We ran HSE06 on r2SCAN geometries on an O atom (neighbours Zn at 1.84 Å (which has 4 O), In at 2.07 Å (5 O), In at 2.12 Å (5 O); 3.06 Å from the defect) at an O vacancy holding one H (charge +1; as H on metal; the missing O was bonded to 3 In and 1 Zn; nearest metals In at 1.9 Å, In at 2.5 Å, In at 2.5 Å, Zn at 2.6 Å and In at 3.3 Å) in a-In–Ga–Zn–O with cation ratio In:Ga:Zn = 5:1:3 (remark: such values missed their lab check; a learned potential made the glass; includes a lasting rearrangement of the glass) and found that its ¹⁷O C_Q is 5.35 MHz and its asymmetry η$_Q$ of the quadrupole coupling tensor is 0.27.
When F on O's site in amorphous In-Ga-Zn oxide (In:Ga:Zn = 3:1:2) (at an O site originally bonded to Zn at 1.93 Å, Zn at 1.94 Å, In at 2.05 Å, Fermi level at the conduction band minimum, against ½F2 and ½O2) is calculated with HISS (remark: a learned potential made the glass; not checked against measurements; one site in one model), the charged-state formation energy (q = +1) is -0.76 eV and the charged-state formation energy (q = -1) is 0.81 eV.
We ran DD-RSH-CAM on Y replacing In in ordered In$_{0.125}$Al$_{0.875}$N (Cm) (an ordered alloy) and found that its nearest-neighbour Y–N distance, charge state +2 is 2.13 Å, its Y displacement from the ideal lattice site, charge state +2 is 0.12 Å, its nearest-neighbour Y–N distance, charge state +1 is 2.12 Å and its Y displacement from the ideal lattice site, charge state +1 is 0.14 Å.
We ran ωB97M-V/SMD//B3LYP-D4 with no outer waters and a literature proton hydration energy on H⁺ release from [Ga(C$_2$H$_7$NO)(H$_2$O)$_4$]³⁺ to form [Ga(C$_2$H$_7$NO)(OH)(H$_2$O)$_3$]²⁺ in aqueous solution (ligand, in any protonation state: ethanolamine) (remark: this method missed its lab check; the method's mean absolute error on like measurements is 4.1 log units) and found that its acid dissociation constant (pKa) at 25 °C is -4.2 and its standard Gibbs free energy of reaction at 25 °C is -24.0 kJ/mol.
When an O atom (bonded to 3 In at 2.03 to 2.22 Å) in amorphous In2O3 (defect-free, quenched sample 1) is calculated with HSE06 on r2SCAN geometries (remark: such values missed their lab check; a learned potential made the glass), the ¹⁷O C_Q is 2.57 MHz.
When (10$\bar{1}$0)-oriented wurtzite ZnO with 4.5 HBr/nm² adsorbed on a previously adsorbate-free surface (1.34 nm² cell) is calculated with RPBE//r2SCAN+rVV10, the ΔV$_{vac}$ relative to the unmodified surface, referenced to the bulk-like potential in the slab interior is 1.07 eV.
When the reaction Ge-O + HF → Ge-F + H-O of one molecule with one Ge-O bond in amorphous GeO2 (at one 1.75 Å bond picked as typical, with the attacked Ge bonded to 4 O, and the leaving O to 2 Ge at an angle of 132° to the bond, with the molecule beside it, before it reacts) is calculated with r2SCAN+rVV10 (remark: a learned potential made the glass), the interatomic distance from the attacked Ge center to the leaving-group O is 1.74 Å, the d(Ge–F) between the attacked atom and the F from the molecule is 4.09 Å, the F(molecule)–H(transferred) distance is 0.94 Å and the r(leaving O···transferred H) is 3.39 Å.
We ran ωB97M-V/SMD//B3LYP-D4 with no outer waters on aqueous [Ta(CHO2)(OH)4(H2O)] (distorted octahedral, singlet, ligand bound by 1 carboxyl O; ligand, in any protonation state: formate) and found that its HOMO energy is -10.785 eV, its lowest unoccupied molecular orbital (LUMO) energy (state may be diffuse) is 0.766 eV, its ΔE$_{solv}$ (continuum model) is -101.3 kJ/mol and its total dipole μ$_{tot}$ is 2.73 D.
We ran harmonic transition-state theory on r2SCAN+rVV10//rev-vdW-DF2 on the dissociation of adsorbed CH$_2$OH into adsorbed CH$_2$ and OH on the Si-terminated NbSi$_2$(10$\bar{1}$2) surface (remark: the same calculation in rev-vdW-DF2 missed its lab check on barriers) and found that its log10 of the rate constant of the forward reaction in s⁻¹ at 200 °C is 5.6, its log10 of the rate constant of the forward reaction in s⁻¹ at 300 °C is 7.0, its log10 of the rate constant of the forward reaction in s⁻¹ at 400 °C is 8.0 and its lg(k$_{rev}$/s⁻¹) at 300 °C, site-normalised, unit coverages is -7.7.
When interstitial H at the I2 stacking fault on (0001) in AlN (P63mc) (charge +1) is calculated with HSE06 on r2SCAN geometries (remark: not checked against measurements), the minimum segregation energy over sites in the planar fault, for the side of the polar fault on which the defect has the lower energy, negative if bound to the fault is -0.006 eV and the minimum segregation energy over sites near the planar fault, for the side of the polar fault on which the defect has the lower energy, negative if bound to the fault is -0.031 eV.
When wurtzite GaN with Yb on 4.17% of the cation sites (stress-free, one quasi-random Ga46Yb2N48 cell, single domain) is calculated with r2SCAN (remark: not checked against measurements), the elastic constant C$_{11}$ is 343 GPa, the elastic constant C$_{12}$ is 131 GPa, the elastic constant C$_{13}$ is 101 GPa, the elastic constant C$_{33}$ is 368 GPa and the elastic constant C$_{44}$ is 92 GPa.
When an O atom (bonded to 3 In at 2.05 to 2.15 Å) in amorphous In-Ga-Zn oxide (In:Ga:Zn = 2:1:2) (defect-free, quenched sample 3) is calculated with r2SCAN with semicore states (remark: such values missed their lab check; a learned potential made the glass), the ¹⁷O C_Q is 5.69 MHz.
We ran harmonic transition-state theory on rev-vdW-DF2 on the elementary step cyclo[CCCH$_2$CH$_2$CHCHCH$_2$CH]* → cyclo[CCCH$_2$CH$_2$CCHCH$_2$CH]* + H* on the Rh(211) surface (remark: this method missed its lab check on barriers) and found that its log10 of the rate constant of the forward reaction in s⁻¹ at 200 °C is 6.7, its log10 of the rate constant of the forward reaction in s⁻¹ at 300 °C is 7.9, its log10 of the rate constant of the forward reaction in s⁻¹ at 400 °C is 8.7 and its lg(k$_{rev}$/s⁻¹) at 300 °C, site-normalised, unit coverages is 9.0.
We ran ωB97X-D3(BJ) on AlH(CH$_3$)$_2$ + Zn(C$_2$H$_5$)$_2$ → Al(C$_2$H$_5$)(CH$_3$)$_2$ + ZnH(C$_2$H$_5$) (gas-phase ligand exchange) and found that its ΔS of reaction at 1 bar and 298 K is -1.9 J/(mol K) and its zero-point energy difference (products minus reactants) is -0.4 kJ/mol.
When 4H-SiC (P63mc) with Ga on 2.78% of the Si sites (1.3×10²¹ cm⁻³) (periodic array of neutral dopants, site beside 4 C (hexagonal), at the undoped r2SCAN lattice, site symmetry 3m, no spin-orbit coupling) is calculated with HSE06 on r2SCAN geometries (remark: this method missed its lab check; another form is close in energy, and other methods may prefer it), the m$_{opt}$,c of the pristine host under rigid-band hole doping to the same carrier concentration is 0.937 m_0 and the hole optical effective mass perpendicular to c from the rigid bands of the pristine host at equal carrier density is 1.08 m_0.
We ran rev-vdW-DF2//r2SCAN+rVV10 on tetrakis(dimethylamido)zirconium adsorbed on a full inhibitor layer of (dimethylamino)trimethylsilane (bound by SiMe3(NMe2) + H* → SiC3H9* + C2H7N; 2.8 per nm²) on amorphous SiO$_2$ surface with an OH density of 4.1 nm⁻² (1.45 nm² cell) (remark: not checked against measurements; one patch of a glass that a learned potential made; the slab has a lower form) and found that its adsorption energy for molecular (undissociated) adsorption, negative if favourable is -0.61 eV.